Simulation summary

LiBaRh4 (P-6m2), (10-11) surface
functional: r2SCAN
surface energy σ: 1.14 J m-2

Li3LaBi2 (P-3m1), (0001) surface plane
functional: r2SCAN+rVV10
surface energy σ: 0.57 J m-2

ZrGa2 (I4/mmm), (001) surface
functional: r2SCAN
surface energy σ: 1.00 J m-2

TiIrGe (Pnma), (112) surface plane
functional: r2SCAN
surface energy σ: 1.67 J m-2